crystal; symmetry; case; experimental value; functional; result
Pt2CuHg2; I4/mmm; -; -; r²SCAN; net spin moment 0.0 Bohr magnetons per atom
hexagonal iron rhenium oxide (FeRe₃O₁₂); No. 176; -; -; r2SCAN+U; calculated minimum direct band gap 2.89 eV
monoclinic niobium carbide (Nb₃C); No. 12; -; -; r²SCAN; formation energy from the elements -0.4 eV/atom
GeSi2Te5; P21/c; -; -; r2SCAN+rVV10; volume per atom 33 Å³/atom
monoclinic copper nickel chloride (Cu₂NiCl₆); No. 12; -; -; r2SCAN+U; "E(lowest collinear) − E(spin spiral) 1.3 meV per magnetic atom; spin-spiral rotation angle per unit length 193 ° per nm; real-space periodicity of the spiral magnetic order 19 Å; departure from collinearity between the closest mutually rotated neighbouring moments in the spiral 72 degrees"
FeInWO6; P321; -; -; a learned potential, on a structure that the potential relaxed and DFT didn't; "volume of the MLFF-optimized structure without DFT optimization 11.29 Å³/atom; energy of formation ΔE_f from a machine-learned interatomic potential at the geometry optimized with that potential rather than DFT -1.994 eV/atom; MLIP energy above competing phases (MLIP-relaxed structure, no DFT relaxation) 11 meV per atom"
monoclinic barium manganese oxide (Ba₃Mn₃O₇); No. 9; -; -; r²SCAN; net spin moment 0.0 Bohr magnetons per atom
cubic Fe-Ta-Sn compound Fe₂TaSn; No. 225; -; -; r²SCAN; "density ρ 11.63 g/cc; cohesive energy per atom 5.15 eV/atom; electronic density of states at the Fermi level N(E_F) 0.312 per eV per atom"
orthorhombic perovskite CaCrO₃; -; -; -; r²SCAN; formation energy from the elements -2.7 eV/atom
Ru2SiO6; Pnma; -; -; r²SCAN; "maximum on-site magnetic moment 0.73 μB; saturation magnetisation μ_0M_s 0.00 T; energy by which FM order is favored over the best competing order -91 meV per magnetic atom"
(210)-oriented cubic V-In-Sn compound V₆InSn surface; No. 200; -; -; r²SCAN; E_vac − E_F 4.2 eV
hexagonal scandium vanadium nitride (ScVN₂); No. 194; -; -; PBEsol+DMFT at 600 K, paramagnetic; "largest DMFT instantaneous local moment m_inst along the spin quantisation axis 1.69 μB; DMFT long-time local moment along one axis in the paramagnetic state, maximum over sites 0.00 μB; band gap of the paramagnetic state from DMFT 0.0 eV"
MnO2; I4/m; -; MnO2 (pyrolusite, β, P42/mnm): formation enthalpy -520.03 kJ/mol; r²SCAN; formation energy from the elements -2.0 eV/atom
Ag2HfO3; P63cm; no spin; -; r²SCAN; formation energy from the elements -1.9 eV/atom
tetragonal Cs-Pt-In compound Cs₅Pt₄In; No. 82; -; -; HSE; "calculated minimum direct band gap 1.05 eV; calculated electronic band gap E_g with SOC included 0.73 eV"
orthorhombic titanium tungsten silicide (TiWSi); No. 69; -; -; r²SCAN; volume per atom 15 Å³/atom
hexagonal Ti-Cr-Sn compound TiCrSn₄; No. 180; -; -; r²SCAN; net spin moment 0.0 Bohr magnetons per atom
triclinic BaGeO₆S; No. 2; -; -; r²SCAN; "density ρ 4.24 g/cc; energy above the convex hull of competing phases 79 meV per atom; cohesive energy per atom 5.04 eV/atom"
InZr2SiN5; P21/m; -; -; r²SCAN; "density ρ 5.84 g/cc; cohesive energy per atom 5.92 eV/atom"
Fe7AlN2; Fm-3m; double counting: fixed, bands: r2scan, kelvin: 600; -; r2SCAN+DMFT at 600 K with no U on the anions and a fixed double counting, paramagnetic; "band gap of the paramagnetic state from DMFT 0.0 eV; DMFT long-time local moment along one axis in the paramagnetic state, maximum over sites 2.62 μB; largest DMFT instantaneous local moment m_inst along the spin quantisation axis 2.84 μB"
orthorhombic GeNi₃S₅; No. 61; -; -; r2SCAN+rVV10; "density ρ 4.67 g/cc; energy above the convex hull of competing phases 24 meV per atom; cohesive energy per atom 4.25 eV/atom; electronic density of states at the Fermi level N(E_F) 0.32 per eV per atom"
monoclinic copper aluminum arsenide (Cu₃AlAs₂); No. 12; -; -; r2SCAN+rVV10; volume per atom 17 Å³/atom
CaSc2Rh3; P4/mmm; -; -; r²SCAN; volume per atom 18 Å³/atom
Ti2VMoTe5; P21/m; -; -; r2SCAN+rVV10; volume per atom 25 Å³/atom
tetragonal copper tungsten oxide (Cu₂WO₆); No. 136; -; -; r²SCAN; volume per atom 10 Å³/atom
YCoMnO5; P-1; -; -; r2SCAN+U; formation energy from the elements -2.3 eV/atom
rhombohedral Bi₂Ge₃Te₆; No. 160; -; -; optB86b-vdW; net spin moment 0.0 Bohr magnetons per atom
Mn2Ni4Al3; I4/mmm; (001) surface; -; r²SCAN; E_vac − E_F 3.5 eV
monoclinic bismuth cobaltite; No. 9; -; -; r2SCAN+U; "shear modulus 46 GPa; Young's modulus E 120 GPa"
AgAuTe; I4122; -; -; r2SCAN+rVV10; formation energy from the elements 0.0 eV/atom
tetragonal Mn-Rh-Al compound MnRhAl; No. 123; -; -; r²SCAN; net spin moment 0.0 Bohr magnetons per atom
TaSi; Cmcm; -; -; r²SCAN; net spin moment 0.0 Bohr magnetons per atom